First-principles data

Formula	System	Method	Remark	Initial-state contribution to the O 1s binding energy shift from the average over O atoms in the defect-free film [eV]	Initial-state chemical shift of the O 1s XPS binding energy from the same atom's defect-free value [eV]
reduced-density amorphous InGaZnO$_4$ (ρ = 4.75 g cm⁻³)	O atom (bonded to 1 In, 1 Ga and 1 Zn; 2.71 Å from the defect) at an O vacancy (charge +2; the missing O was bonded to 1 In, 1 Ga and 1 Zn; nearest metals Zn at 2.3 Å, In at 3.3 Å, Ga at 3.3 Å and In at 3.6 Å)	r²SCAN	not checked against measurements; a learned potential made the glass; without the cell's charged background, about 0.2 eV higher per unit of positive charge; with the core hole its sign may differ	0.24	0.47